Computed values

formula & symmetry & case & method & remark & result & experiment \\
\hline
tetragonal ZnCN$_{2}$(110)/cubic CdS(110) interface & - & - & r2SCAN+rVV10 & - & work of separation (WoS) 0.689 J m⁻²; shortest nearest-neighbour distance across the interface 2.34 Å; interface dipole potential step ΔV 0.342 eV & - \\
GaN/Al0.5625Ga0.4375N on AlN(0001) & - & - & HSE06 with spin–orbit coupling & - & band offset CBM(second layer) − CBM(first layer) 0.689 eV; computed bandgap of the first layer 3.32 eV; computed bandgap of the second layer 4.54 eV & - \\
film of cubic LiBr(100) on orthorhombic CuSbS$_{2}$(001) & - & - & r2SCAN+rVV10 with HSE06 band edges & - & band offset VBM(film) − VBM(substrate) -1.92 eV; band offset CBM(film) − CBM(substrate) 2.57 eV & - \\
Rb$_{4}$Ge$_{9}$ & I4mm & - & HSE06 & - & computed band gap 1.47 eV & - \\
film of trigonal MgI$_{2}$(0001) on cubic Rb$_{2}$Se(111) & - & - & r2SCAN+rVV10 with HSE06 band edges & - & band offset VBM(film) − VBM(substrate) -3.03 eV; band offset CBM(film) − CBM(substrate) -1.53 eV & - \\
DyB₂C & P4₂/mbc, #135 & partner: Al(111) & r2SCAN+rVV10 & - & interfacial adhesion work W$_{adh}$ with Al(111) at the r²SCAN+rVV10 level 2.45 J m⁻²; r2SCAN+rVV10 wetting ratio with Al(111) 1.12 & - \\
cubic ScPt(110)/orthorhombic SrSnO$_{3}$(001) interface & - & - & r2SCAN+rVV10 & this method failed a lab check: work of separation & work of separation (WoS) 2.83 J m⁻² & - \\
cubic HfN(100)/cubic BeS(100) interface & - & - & r2SCAN+rVV10 & - & shortest nearest-neighbour distance across the interface 1.67 Å; interface dipole potential step ΔV -1.25 eV & - \\
rhombohedral Bi$_{2}$Se$_{3}$(0001)/rhombohedral AlF$_{3}$(01-12) interface & - & - & r2SCAN+rVV10 & - & work of separation (WoS) 0.192 J m⁻²; shortest nearest-neighbour distance across the interface 2.98 Å; interface dipole potential step ΔV -0.128 eV & - \\
film of tetragonal LaOCl(001) on hexagonal MoSe$_{2}$(0001) & - & - & r2SCAN+rVV10 with HSE06 band edges & - & band offset VBM(film) − VBM(substrate) -2.59 eV; band offset CBM(film) − CBM(substrate) 1.61 eV & - \\
hexagonal Ru(10-11)/cubic C(100) interface & - & - & r2SCAN+rVV10 & this method failed a lab check: work of separation & work of separation (WoS) 4.93 J m⁻² & - \\
rhombohedral Al$_{2}$O$_{3}$(0001)/rhombohedral KHoS$_{2}$(0001) interface & - & - & r2SCAN+rVV10 & - & work of separation (WoS) 0.834 J m⁻²; shortest nearest-neighbour distance across the interface 2.39 Å; interface dipole potential step ΔV 3.29 eV & - \\
PbGeO$_{3}$/NaSbO$_{3}$ heterojunction on NaSbO$_{3}$(001) & - & - & a dielectric-dependent hybrid with spin–orbit coupling & - & band offset VBM(first layer) − VBM(second layer) 1.77 eV; computed bandgap of the first layer 0.827 eV; computed bandgap of the second layer 3.82 eV & - \\
Pnma YCrO3(100) on F-43m InP(110) & - & - & r2SCAN+rVV10 with HSE06 band edges & - & band offset VBM(film) − VBM(substrate) -0.895 eV; band offset CBM(film) − CBM(substrate) 2.16 eV & - \\
cubic GaP(111)B covered by fcc Cu(111) & - & - & r2SCAN+rVV10 with HSE06 band edges & this method failed a lab check: a barrier's change between two metals on one substrate & n-type barrier height 1.33 eV; p-type barrier height 0.884 eV & Cu on GaP: Schottky barrier for electrons 1.2 eV (298 K, chemically prepared surface, photoresponse) \\
cubic CoSi$_{2}$(110)/D022 NbGa$_{3}$(112) interface & - & - & r2SCAN+rVV10 & - & work of separation (WoS) 2.83 J m⁻²; shortest nearest-neighbour distance across the interface 2.37 Å; work function difference (film minus the substrate) 0.672 eV & - \\
GaN/amorphous PTaO$_{5}$ interface & - & - & r2SCAN with hybrid band edges & a learned potential made the glass; this method failed a lab check: barrier for electrons & conduction band offset (barrier for electrons) 2.15 eV & - \\
film of Ca$_{3}$Pt on amorphous HfO$_{2}$ & - & - & r2SCAN & a learned potential made the glass & Φ$_{m}$,vac (separated metal slab) 2.78 eV & - \\
V$_{2}$MnFe & Fm-3m & - & r2SCAN & - & average volume per atom 13.2 Å^3/atom & - \\
F-43m BeS(100) on Fm-3m TbN(100) & - & - & r2SCAN+rVV10 with HSE06 band edges & 4f levels left out & band offset VBM(film) − VBM(substrate) -0.853 eV; band offset CBM(film) − CBM(substrate) 2.50 eV & - \\
Rh(001)/olivine-type BeAl$_{2}$O$_{4}$(100) & - & - & r2SCAN+rVV10 & this method failed a lab check: a work of adhesion's change between two substrates & interfacial cleavage energy 2.06 J m⁻²; work of adhesion (limited to the metal's work of cohesion) 2.06 J m⁻²; contact angle θ 109 ° & - \\
ZnSe(001) covered by Mo$_{2}$C & - & - & r2SCAN & - & interface energy 1.82 J m⁻² & - \\
cubic Li$_{2}$Te(110)/tetragonal AgGaSe$_{2}$(101) interface & - & - & r2SCAN+rVV10 & - & work of separation (WoS) 0.619 J m⁻²; shortest nearest-neighbour distance across the interface 2.53 Å; interface dipole potential step ΔV -0.488 eV & - \\
film of cubic SrO(100) on rhombohedral RbHoS$_{2}$(10-14) & - & - & r2SCAN+rVV10 with HSE06 band edges & 4f levels left out & band offset VBM(film) − VBM(substrate) -0.801 eV; band offset CBM(film) − CBM(substrate) 0.818 eV & - \\